DFT results

compound	symmetry	method	remark	formation energy [eV per atom]
AlCu2Li	Fm-3m	r²SCAN	doubtful: it includes the strain energy of another functional's geometry	-0.21
In2AgNi	Fm-3m	PET-OMat-S (machine-learned potential)	-	0.04
TaNbMo	P3m1	r²SCAN	-	-0.08
YLiTe2	R-3m	PBEsol	-	-1.31